Computed values

Calculations on Zr4Hf3CN6 in P1 with HSE12s+SOC yield a density of states within about 0.4 eV of the Fermi level of 0.254 states/eV per atom.
Calculations on a neutral vacant boron site (VB) in Rh2BaB2 in I4/mmm (25-atom host supercell) with r²SCAN yield a density of states within about 0.4 eV of the Fermi level of 0.362 states/eV per atom.
With r²SCAN, we obtain for Zn2Sc2O5 in R3m a lattice constant a of 3.341 Å and a lattice constant c of 34.06 Å.
Calculations on the (010) Cu2SiS2Se surface in Imm2 (thickness t = 5.5 Å) with mBEEF yield an electron affinity of 4.05 eV.
With r²SCAN, we obtain for germanium-site silver (AgGe) in stannite HgCu2GeS4 (1 out of 5) a lattice constant a of 5.490 Å, a lattice constant c of 10.65 Å, a mean distance from the doped site to its 4 nearest neighbours of 2.452 Å and a change in volume per atom of 0.878 %.
Calculations on the (100) AlCu3Pt4 surface in C2/m (thickness t = 3.9 Å) with r²SCAN yield a work function of 5.22 eV.
With r2SCAN+rVV10, we obtain for the (110) surface of Ba2Zr3O8 in C2/m (5.7 Å film) a surface energy of 1.04 J/m2.
Calculations on the (100) Bi2Sr4O surface in I4mm (thickness t = 9.9 Å) with HSE06 yield an electron affinity of 2.35 eV.
Calculations on a neutral antimony self-interstitial (Sb_i) in Gd5Sb3 in P6_3/mcm (Gd-rich limit, 32-atom supercell) with r²SCAN yield a formation energy of 0.93 eV.
With rSCAN, we obtain for ZnMgSiGeO6 in Cm (remark: doubtful: it includes the strain energy of another functional's geometry) a formation energy of -2.25 eV/atom.
Calculations on a neutral copper interstitial defect (Cu_i) in BaGeOsO6 in P312 (27-atom host supercell) with r2SCAN+D3(BJ) (remark: doubtful: differences from other cells or methods may come from unequal k-meshes, smearings or other settings) yield a largest spin moment on one atom of 0.826 μB.
With PBEsol, we obtain for the (100) IrTa4 surface in I4/m (thickness t = 10.7 Å) a density of states within about 0.2 eV of the Fermi level of 0.930 states/eV per atom.
Calculations on manganese-site lutetium (LuMn) (14-fold site) in manganese(II) nitride in P4/mmm (1 out of 24) with PBEsol yield a density of states within about 0.4 eV of the Fermi level of 0.638 states/eV per atom, a spin polarisation near the Fermi level of -3.94 %, a net spin moment of the cell of 2.579 μB and a largest spin moment on one atom of 2.676 μB.
Calculations on Al substituting for Nb (3-fold site) in Ba5Nb4O15 in P-3m1 (1 in 4) with M06-2X (remark: doubtful) yield a calculated widest gap near the Fermi level of 4.063 eV. Measurements on undoped Ba5Nb4O15 (layered perovskite, P-3m1) find a band gap of 3.85 eV.
With HSE06, we obtain for a substitutional manganese atom (MnRu) in hexagonal close-packed ruthenium metal (1 out of 36) a substitution energy of 2.26 eV.
Calculations on PdPt2Ge in C2/m with r²SCAN yield a density of states within about 0.4 eV of the Fermi level of 0.292 states/eV per atom.